Computed values

Calculations on B2 ScZn in Pm-3m with r2SCAN meta-GGA yield a superconducting transition temperature for μ* = 0.10 of 0.14 K and a superconducting transition temperature for μ* = 0.16 of 0.00 K.

Calculations on NiAs-type AlP with r2SCAN meta-GGA yield a superconducting transition temperature for μ* = 0.10 of 0.00 K and a superconducting transition temperature for μ* = 0.16 of 0.00 K.

Calculations on Au₃RhHf₂ in P4mm with PBEsol with spin–orbit coupling yield a superconducting transition temperature for μ* = 0.10 of 0.89 K and a superconducting transition temperature for μ* = 0.16 of 0.26 K.

Calculations on marcasite-type RuN₂ with r2SCAN meta-GGA yield a superconducting transition temperature for μ* = 0.10 of 8.1 K and a superconducting transition temperature for μ* = 0.16 of 3.4 K.

With r2SCAN meta-GGA, we obtain for Nb2Sn in I4/mmm a superconducting transition temperature for μ* = 0.10 of 0.00 K and a superconducting transition temperature for μ* = 0.16 of 0.00 K.

Calculations on IrV₃Hf₂ in R3̄m with r2SCAN meta-GGA yield a superconducting transition temperature for μ* = 0.10 of 0.00 K and a superconducting transition temperature for μ* = 0.16 of 0.00 K.

With r2SCAN meta-GGA, we obtain for CsCl-type WTa a superconducting transition temperature for μ* = 0.10 of 1.2 K and a superconducting transition temperature for μ* = 0.16 of 0.26 K.

Calculations on T2-V₅SiB₂ with r2SCAN meta-GGA yield a superconducting transition temperature for μ* = 0.10 of 0.00 K and a superconducting transition temperature for μ* = 0.16 of 0.00 K.

Calculations on epsilon-Cu3Sn in Pmmn with PBEsol with spin–orbit coupling yield a superconducting transition temperature for μ* = 0.10 of 0.00 K and a superconducting transition temperature for μ* = 0.16 of 0.00 K.

Calculations on CdPt₂Ca₂ in Immm with r2SCAN meta-GGA yield a superconducting transition temperature for μ* = 0.10 of 0.00 K and a superconducting transition temperature for μ* = 0.16 of 0.00 K.

Calculations on Zr10Ga6C in P-31m with r2SCAN meta-GGA yield a superconducting transition temperature for μ* = 0.10 of 4.5 K and a superconducting transition temperature for μ* = 0.16 of 2.2 K.

With r2SCAN meta-GGA, we obtain for Ga₂Au₂Sr in P4/nmm a superconducting transition temperature for μ* = 0.10 of 2.1 K and a superconducting transition temperature for μ* = 0.16 of 1.0 K.

Calculations on Cu3Au-type Cu₃Pt with r2SCAN meta-GGA yield a superconducting transition temperature for μ* = 0.10 of 0.00 K and a superconducting transition temperature for μ* = 0.16 of 0.00 K.

With r2SCAN meta-GGA, we obtain for AlSc₃N in Pm3̄m a superconducting transition temperature for μ* = 0.10 of 0.00 K and a superconducting transition temperature for μ* = 0.16 of 0.00 K.

Calculations on NiP in Cmc2₁ with r2SCAN meta-GGA yield a superconducting transition temperature for μ* = 0.10 of 0.00 K and a superconducting transition temperature for μ* = 0.16 of 0.00 K.

Calculations on Heusler InCu₂Sc in Fm3̄m with r2SCAN meta-GGA yield a superconducting transition temperature for μ* = 0.10 of 0.00 K and a superconducting transition temperature for μ* = 0.16 of 0.00 K.

With r2SCAN meta-GGA, we obtain for B2 AlNi in Pm3̄m a superconducting transition temperature for μ* = 0.10 of 0.00 K and a superconducting transition temperature for μ* = 0.16 of 0.00 K.

With r2SCAN meta-GGA, we obtain for rock-salt ScSe a superconducting transition temperature for μ* = 0.10 of 12 K and a superconducting transition temperature for μ* = 0.16 of 8.7 K.

Calculations on V₂Ta Laves phase in Fd3̄m with r2SCAN meta-GGA yield a superconducting transition temperature for μ* = 0.10 of 17 K and a superconducting transition temperature for μ* = 0.16 of 12 K.

Calculations on SnZnSc in P6₃/mmc with r2SCAN meta-GGA yield a superconducting transition temperature for μ* = 0.10 of 0.00 K and a superconducting transition temperature for μ* = 0.16 of 0.00 K.

With r2SCAN meta-GGA, we obtain for Pd₂Si in Pnma a superconducting transition temperature for μ* = 0.10 of 0.00 K and a superconducting transition temperature for μ* = 0.16 of 0.00 K.

With r2SCAN meta-GGA, we obtain for La₃Te₂S in P3̄m1 a superconducting transition temperature for μ* = 0.10 of 0.82 K and a superconducting transition temperature for μ* = 0.16 of 0.18 K.

Calculations on AlAuSr in P2₁3 with r2SCAN meta-GGA yield a superconducting transition temperature for μ* = 0.10 of 0.00 K and a superconducting transition temperature for μ* = 0.16 of 0.00 K.

With r2SCAN meta-GGA, we obtain for C16 NiZr₂ a superconducting transition temperature for μ* = 0.10 of 5.8 K and a superconducting transition temperature for μ* = 0.16 of 3.2 K.